Calculated properties

the study of adsorption in BEEF-vdW (on RPBE's structures) predicts that the (0001) surface of Pt4Ag3Au5 in P-3m1 has a BEEF-vdW ensemble spread in ΔE_ads(OH) of 0.18 eV.
the study of adsorption in BEEF-vdW (on RPBE's structures) predicts that a (001) slab of tetragonal BeCu4 in P4/mmm has a BEEF-vdW ensemble spread in ΔE_ads(OH) of 0.24 eV, a BEEF-vdW ensemble uncertainty in the Cl adsorption energy of 0.18 eV and a standard deviation of E_ads(Cl) − E_ads(OH) over the BEEF-vdW ensemble of 0.14 eV.